According to r2SCAN meta-GGA, the (311) facet of Pd5Te2 (C2/c, monoclinic) has a surface energy γ of 0.54 J/m².
At the r2SCAN meta-GGA level, the (010) surface of SiNCl (Pca21) shows a surface energy γ of 0.03 J/m².
At the r2SCAN meta-GGA level, the (311) facet of Hf6Os7Al16 (Fm-3m, cubic) shows a surface energy γ of 2.11 J/m².
According to r2SCAN+D4, the (0001) facet of Sc2SbI2 (R-3m, rhombohedral) has a surface energy γ of 0.09 J/m².
At the r2SCAN+rVV10 level, the (011) facet of baddeleyite-type NbON shows a surface energy γ of 1.92 J/m².
According to r2SCAN+rVV10, the (100) facet of Sc3Zn2Al (Cmmm, orthorhombic) has a surface energy γ of 1.56 J/m².
At the r2SCAN meta-GGA level, the (001) facet of RbIn3O5 (Pnma, orthorhombic) shows a surface energy γ of 0.86 J/m².
At the r2SCAN+rVV10 level, the (010) facet of monoclinic Sr2CaWO6 (remark: perhaps lowered by a distortion) shows a surface energy γ of 1.30 J/m².
At the r2SCAN meta-GGA level, the (10-11) surface of alpha-Si3N4 (P31c) (remark: may be polar) shows a surface energy γ of 3.01 J/m². In the lab, Si3N4 (phase not stated) shows a mean surface energy of 1.8 J/m² (clean powder).
At the r2SCAN meta-GGA level, the (001) facet of Hg8Pb3 (P-1, triclinic) shows a surface energy γ of 0.30 J/m².
At the GGA-PBEsol level, the (114) facet of Sr4CdTl3 (I4/mmm, tetragonal) shows a surface energy γ of 0.56 J/m².
According to r2SCAN+rVV10, the (010) facet of n = 3 Ruddlesden-Popper Ca4Ti3O10 has a surface energy γ of 1.26 J/m².
At the r2SCAN meta-GGA level, the (100) facet of Pd5B (P21/c, monoclinic) shows a surface energy γ of 1.72 J/m².
According to r2SCAN+rVV10, the (116) facet of ThRu2Si2 (I4/mmm, tetragonal) has a surface energy γ of 2.19 J/m².
According to r2SCAN meta-GGA, the (10-10) facet of Zr3O2 (R-3c, rhombohedral) has a surface energy γ of 1.87 J/m².
At the r2SCAN meta-GGA level, the (10-11) facet of BaGeTeO6 (P312, trigonal) (remark: may be polar) shows a surface energy γ of 0.90 J/m².
At the r2SCAN meta-GGA level, the (150) facet of Fe3Al2Si4 (Cmcm, orthorhombic) (without spin polarization) shows a surface energy γ of 1.98 J/m².
According to r2SCAN meta-GGA, the (001) facet of EuRu2As2 (I4/mmm, tetragonal) has a surface energy γ of 0.82 J/m².
At the r2SCAN+rVV10 level, the (110) facet of AgZnInTe3 (C2221, orthorhombic) shows a surface energy γ of 0.47 J/m².
At the r2SCAN meta-GGA level, the (001) facet of Zn2Sn2AsP3 (C2, monoclinic) shows a surface energy γ of 0.76 J/m².
At the r2SCAN meta-GGA level, the (111) facet of Ta5Re3 (P4/mmm, tetragonal) shows a surface energy γ of 3.43 J/m².
According to r2SCAN meta-GGA, the (321) facet of A15 Ta3Au has a surface energy γ of 2.54 J/m².
At the r2SCAN meta-GGA level, the (010) surface of Mg2CdIn5 (Pbam) shows a surface energy γ of 0.49 J/m².
At the r2SCAN+rVV10 level, the (0001) facet of GeSiTe3 (P-31m, trigonal) shows a surface energy γ of 0.17 J/m².